Calculated properties

According to optB88-vdW//rev-vdW-DF2, the reaction Mo(PhEt)2* → Mo(PhEt)* + PhEt* on Mo(321) precovered with 0.6 PhEt per nm² (1.67 nm² cell, PhEt: ethylbenzene) (remark: the same calculation in rev-vdW-DF2 missed its lab check on clean surfaces' barriers; any barrier to entering the layer is left out) has an energy of the transition state relative to the gas-phase reactant of -5.06 eV.
At the RPBE level, diffusion of the interstitial N along the coincidence interface of tetragonal WSi2(110) with Ta-terminated WC-type TaN(0001) (4:9 surface unit cells, twist angle 0.2°, in-plane strain in TaN of 3.1% and 2.3%) (remark: the same calculation in r2SCAN missed its lab check; an idealized interface) shows a segregation energy from the same defect in bulk WSi2 (negative if bound) of -3.96 eV.
At the HSE06-D3(BJ) level, the band of the Al-O stretch of OH bonded to Al (2 modes per cell) at the reacting site after the step O-H* + HfCl4 → O-HfCl3* + HCl on AlN(10-10) with OH and H coadsorbed one per site on all first-layer Al and N atoms respectively (lateral cell size 0.9 nm²) (remark: not checked against measurements; this method's intensities are noisy here, and weak ones by twofold or more; the product may have lower forms) shows an infrared intensity (per cell, field normal to the surface) of 20 km/mol.
At the DD-PBE0 on r²SCAN geometries level, an Ti atom inserted into amorphous Al2O3 (charge state q = +3, electron chemical potential at midgap, average over the cells' most stable sites) (remark: not checked against measurements; a learned potential made the glass) shows a solution energy (against a free Ti atom) of -7.16 eV.
According to DFT-r2SCAN, the Y–O complex (Y_Ca–O_F) in fluorite CaF2 (charge 0, C3v symmetry, local vibrational mode: the highest of 2, mainly a stretch of Y-O) has a share of the mode's kinetic energy (on the defect's O) of 0.79, a share of the mode's kinetic energy (on a Y 2.10 Å from the defect's O) of 0.06 and an angle of the motion from a ⟨111⟩ direction (for the defect's O) of 0 degrees.
According to r²SCAN+rVV10, an F atom (bonded to 2 Ga of the surface) of reacted SF6 (split into F3S (with no bond to the surface) and 3 × F (on Ga)) on bare GaAs(110) (coverage 0.74 per nm²) (remark: other products may be lower) has a shortest bond length F-Ga (to the surface) of 1.97 Å, a longest bond length F-Ga (to the surface) of 2.15 Å and a height above the adsorbate-free surface's top heavy atom of -0.9 Å.
According to ωB97X-D3(BJ), the gas-phase oxygen transfer Ir(Me-amd)(CO)2 + N2O → IrO(Me-amd)(CO)2 + N2 (Me-amd: N,N'-dimethylacetamidinate) (remark: spin-contaminated) has an activation entropy at 298 K and 1 bar (from separated reactants, singlet path) of -151.6 J/(mol K) and a zero-point contribution to the activation enthalpy (from separated reactants, singlet path) of -7.1 kJ/mol.
At the TASK on r²SCAN geometries level, GaN:Sn (P6₃mc) with [Sn] = 6.1×10²⁰ cm⁻³ (1.39% of N sites) (periodic charge-neutral doping, pristine r2SCAN lattice constants, SOC not included) (remark: not checked against measurements) shows a shift of the valence band edge on doping (aligned at the host's cores) of -0.056 eV, a spectral weight kept by the valence band edge of 83 %, a share of the valence band edge on Sn of 0.5 %, a spin splitting of the valence band edge (minority minus majority) of 0.008 eV, a shift of the conduction band edge on doping (aligned at the host's cores) of 0.034 eV and a spectral weight kept by the conduction band edge of 95 %.
At the DFT-r2SCAN level, P42/nmc tetragonal HfO2:C (1.56% of anion sites) with charge-compensating V_O (1.56% of O sites) (no external stress, supercell composition Hf32CO62) (remark: not checked against measurements; the tetragonal cell is distorted, and is tetragonal only on average) shows a computed band gap (counting any defect levels) of 3.6 eV.
At the ωB97M-V//ωB97X-D3(BJ) level, gaseous Cr(CO)4(NCMe) (name: (acetonitrile)tetracarbonylchromium) (remark: not checked against measurements; the double hybrid and the other functionals disagree) shows a vertical ionization energy of 6.84 eV and a vertical electron affinity of 0.72 eV.
According to LAK ΔSCF on r²SCAN geometries, a Zn atom (neighbours O at 1.94, 2.01 and 2.10 Å; H at 1.58 Å; nearest metal Zn at 2.73 Å; 1.58 Å from the defect) at interstitial H (charge -1; as H on metal; nearest metals Zn at 1.6 Å, In at 2.6 Å, Zn at 2.7 Å, Ga at 3.1 Å and Zn at 3.1 Å) in amorphous mixed oxide of indium, gallium and zinc in the atomic proportions 5:1:6 (remark: not checked against measurements; a learned potential made the glass; usually not the lowest form at this charge; includes a lasting rearrangement of the glass; without the cell's charged background, about 0.2 eV higher per unit of positive charge) has a core-level Zn 2p binding-energy shift (relative to its element's mean in the defect-free film) of 0.19 eV.
According to DFT-r2SCAN, F on O's site next to a vacancy of O in HfSiO4 (I41/amd) (charge +3, C1 symmetry) has a bond length F-Hf (the shortest at the defect) of 2.078 Å and a net spin moment of 0 μB.
According to r²SCAN on HSE06 geometries, the vacancy–S complex (Vac_Ga–S_N) in hexagonal GaN (charge 0, spin 1, about C1 symmetry, nucleus: Ga with 4 N at 1.93 to 1.96 Å, 1.93 Å from the atom with the most spin, the higher in isotropic coupling's size of 2 such) (remark: the isotropic part lacks core polarization; in a test radical the isotropic part was over 25% off the all-electron value) has an isotropic ⁶⁹Ga hyperfine coupling a of -51.2 MHz and an axial ⁶⁹Ga hyperfine coupling b (A∥ = a + 2b) of 0.56 MHz.
According to RPBE//r²SCAN+rVV10, the etch step F2(g) → F (on a further Ge and a further Ge) + F (on the site's neighbour Ge), with the surface's Ge-Ge parted (the first reaction of F2 near the Ge-Ge back bond of (*Ge)2(*GeH)GeF) on Ge(100)-(2×1), with one H on each dimer atom (1.28 nm² cell) (remark: not checked against measurements) has a reaction energy (from the separated reactants to the product) of -4.02 eV.
At the DFT-r2SCAN level, F-43m GaSb containing 2.7×10²⁰ cm⁻³ of O_Sb defects (1.56% of Sb sites) (neutral dopant array, unrelaxed cell (undoped r2SCAN+rVV10 lattice), site symmetry 3m, SOC off) (remark: not checked against measurements; another form is close in energy, and other methods may prefer it) shows a shift of the valence band edge on doping (aligned at the host's cores) of -0.050 eV, a spectral weight kept by the valence band edge of 92 % and a share of the valence band edge on O of 0.4 %.
At the r²SCAN on r²SCAN+rVV10 geometries level, a surface O atom (bonded to 2 Zr, and to Co of the adsorbate; level with the adsorbate-free surface's top heavy atom) beside reacted dicobalt hexacarbonyl tert-butylacetylene (rearranged) on bare monoclinic ZrO2(-111) (coverage 0.75 per nm²) (remark: other products may be lower) shows a Bader charge of O (ground state) of -1.22 e and a Bader charge of O (with the core hole, counting its charge) of -0.78 e.
At the ωB97M-V/SMD//B3LYP-D4 level, the second transition state in the aqueous cleavage of the Ga-N bond of Ga(NH2)2(NH3)-NHGa(NH2)2(NH3) (a cluster model of GaN) by H2O2 (keeping its O-O bond) (3 further explicit waters, etchant at 1 mol/L, a path on which the metal first binds the new group; at this point: Ga-N breaks) shows a Ga-N Wiberg bond order (bond to the leaving group) of 0.11, an intrinsic atomic orbital charge on the central Ga of 1.20 e and an intrinsic atomic orbital charge on the leaving N of -1.00 e.
At the ωB97M-V/C-PCM//B3LYP-D4 level, the aqueous cleavage of the Si-O bond of Si(OSi(OH)3)F2-OSi(OH)3 (a cluster model of SiO2) by HF2⁻ (explicit solvation by 3 further H2O, 1 mol dm⁻³ etchant, by an associative mechanism) (remark: this method missed its lab check) shows a Gibbs energy of the reactant complex relative to the separated reactants (25 °C) of -7.8 kJ/mol, a Gibbs energy of the first transition state relative to the separated reactants (Si-F forms, 25 °C) of 23.0 kJ/mol, a Gibbs energy of the first intermediate relative to the separated reactants (adduct, 25 °C) of -7.1 kJ/mol, a Gibbs energy of the second transition state relative to the separated reactants (Si-F forms and H transfer, 25 °C) of 17.1 kJ/mol, a Gibbs energy of the second intermediate relative to the separated reactants (adduct, 25 °C) of -1.3 kJ/mol and a Gibbs energy of the third intermediate relative to the separated reactants (adduct, 25 °C) of -14.1 kJ/mol.
According to DFT-r2SCAN, an N vacancy in the near-interface region of Si3N4 on polar-face GaN (1.4 Å into the GaN from its (0001) gallium-face interface with Si3N4 (interface 1)) (remark: one site in one model; shallow levels aren't counted) has a stable charge with the Fermi level at the VBM of GaN of 1 e and a stable charge with the Fermi level at the CBM of GaN of 0.00 e.
At the RPBE at r²SCAN's lattice level, the Si–Si complex (Si_La–Si_La) in hexagonal La2O3 (0 charge state, slightly distorted from Cs to C1 symmetry) shows a mean distance from Si to 4 O neighbours (for the defect's Si with the shorter distance to its nearest O) of 1.670 Å and a mean distance from Si to 2 O neighbours (for the defect's Si with the longer distance to its nearest O) of 1.739 Å.
According to PBE0-D3(BJ)/SMD//B3LYP-D4 with no outer waters, the aqueous conversion of [Zr(C5H8NO2)(OH)3(H2O)] (distorted octahedral, singlet, ligand bound by 1 amine N and 1 carboxyl O) to [Zr(C5H8NO2)(OH)3(H2O)2] (pentagonal bipyramidal, singlet, ligand bound by 1 amine N and 1 carboxyl O) (balanced by liquid water; ligand, in any protonation state: L-prolinate) (remark: not checked against measurements) has a standard Gibbs energy change at 25 °C of 34.3 kJ/mol.
According to PBE0-D3(BJ)//ωB97X-D3(BJ), the gas-phase protolysis Ti(N(CH3)2)2Cl2 + N2H4 → Ti(N(CH3)2)2(NH2NH)Cl + HCl (remark: the same calculation in ωB97M-V missed its lab check on activation energies; DFT didn't confirm the whole path) has a transition-state enthalpy at 298 K (relative to the separated reactants, singlet path, step 1 of 2) of 4.4 kJ/mol.
At the RPBE ΔSCF on r²SCAN+rVV10 geometries level, a C atom (in C4MoO4; bonded to O and Mo) of reacted Mo(CO)6 (split into C4MoO4 (on Ti), C (on Ti), O (on Ti) and CO (on Ti)) on clean (0001) surface of titanium (θ = 0.84 nm⁻²) (remark: its lab check passed, but had no case like this; other products may be lower) shows a core-level C 1s binding energy (from the Fermi level, calibrated to one measured line) of 285.30 eV.
According to HSE06-D3(BJ)//r²SCAN+rVV10, the reaction O-Co(iPr-amd)* + NH3 → O-Co(NH2)* + HiPr-amd (co-reactant's ligand exchange; following O-H* + Co(iPr-amd)2 → O-Co(iPr-amd)* + HiPr-amd; the grafted Co is bonded to one O and one OH of the surface; iPr-amd = N,N'-diisopropylacetamidinato) on α-cristobalite SiO2(101) with 4.9 Q3 silanols (single Si-OH) per nm² (1.63 nm² slab cell) (remark: r2SCAN+rVV10 missed its lab check on barriers; a barrierless path may exist; the reference surface isn't in its lowest form; the reference surface relaxed to a lower form) has an activation barrier (from the adsorbed state) of 0.72 eV, a transition-state energy (relative to the separated reactants) of -0.26 eV, a reverse barrier (from the adsorbed products) of 0.22 eV and an overall barrier (largest rise from any state to a later one, desorption included) of 2.15 eV.
According to DD-PBE0 on HSE06 geometries, Ru on Al's site in alpha-Al2O3 (R-3c) (charge -2, spin 1/2, about C1 symmetry, nucleus: Al with 6 O at 1.75 to 2.02 Å, 3.53 Å from the atom with the most spin) (remark: this charge is never the stable one; the isotropic part lacks core polarization) has an isotropic ²⁷Al hyperfine coupling a of 3.58 MHz and an axial ²⁷Al hyperfine coupling b (A∥ = a + 2b) of 0.64 MHz.
According to RPBE//rev-vdW-DF2, the elementary step SiH2I2* + * → SiH2I* + I* on Mo5Si3(110) with Si termination (remark: the barrier may be too low, as DFT didn't follow the whole path; it probably has a faster way to split) has an activation barrier from the adsorbed reactant of 0.43 eV and an energy of the transition state relative to the gas-phase reactant of -0.10 eV.
According to LAK ΔSCF on r²SCAN geometries, an O atom (bonded to 1 Si at 1.57 Å and 1 La at 2.19 Å with an angle of 148°; bonded to the added La; 3.7 Å into the amorphous SiO2 from the electrode's outer plane) at La on Si's site (2.8 Å into the amorphous SiO2 from the electrode's outer plane) in a stack of Ru(0001)–amorphous SiO2–Ru(0001) junction with O added at an areal density of 1.1 nm⁻² (remark: atoms' shifts narrowly missed their lab check; one small model of the interface) has a core-level O 1s binding-energy shift (relative to the same atom without the defect) of -1.96 eV.
According to DFT-r2SCAN, an O vacancy with added F near the interface of SiO2 on the polar faces of 4H-SiC (model 3) (0.8 Å into the amorphous SiO2 from interface 1, the Si face, (0001), of 4H-SiC against SiO2) (remark: one site in one model; shallow levels aren't counted; the passivant doesn't stay bonded at the defect; its depth differs with its charge) has a stable charge with the Fermi level at the VBM of 4H-SiC of 1 e and a stable charge with the Fermi level at the CBM of 4H-SiC of -1 e.
According to transition-state theory with Eckart tunneling on PBE0-D3(BJ)//ωB97X-D3(BJ), Hf(N(CH3)2)4 + CH3 → Hf(CH3NCH2)(N(CH3)2)3 + CH4 in the gas phase (remark: not checked against measurements) has a log10 of the rate constant in cm³ molecule⁻¹ s⁻¹ (100 °C, high-pressure limit) of -14.8, a log10 of the rate constant in cm³ molecule⁻¹ s⁻¹ (200 °C, high-pressure limit) of -14.4, a log10 of the rate constant in cm³ molecule⁻¹ s⁻¹ (300 °C, high-pressure limit) of -14.1 and a log10 of the rate constant in cm³ molecule⁻¹ s⁻¹ (400 °C, high-pressure limit) of -13.8.
At the DFT-HSE06 level, an Ir substitutional on Ti in antiferrodistortive O3SrTi (charge +2, spin 3/2, about C1 symmetry, nucleus: O with 1 Ir at 1.91 Å, 1 Ti at 2.08 Å and 2 Sr at 2.68 to 2.77 Å, 1.91 Å from the atom with the most spin, mean of 2 alike) (remark: some of the distortion may be the host's own) shows a net p spin on the atom (in its PAW sphere) of 0.146 electrons.
According to r²SCAN on HSE06 geometries, a vanadium substitutional on Si paired with a Mg substitutional on Si in 4H-CSi (P6_3mc, hexagonal) (4H polytype, charge 0, spin 1/2, on the hexagonal site of Si and the quasi-cubic site of Si, about C1 symmetry, nucleus: C with 4 Si at 1.88 to 1.90 Å, 2.89 Å from the atom with the most spin) has a net spin on the atom (in its Voronoi cell) of 0.082 electrons.
According to RPBE, Zr diffusion along the (10-11)[1-210] symmetric tilt grain boundary in hcp Ru (remark: the same calculation in r2SCAN missed its lab check) has an energy of the substitutional Zr above the most stable state of Zr there of 0.00 eV and an energy of the pair of substitutional Zr and a vacancy on Ru sites above the most stable state of Zr there of 1.51 eV.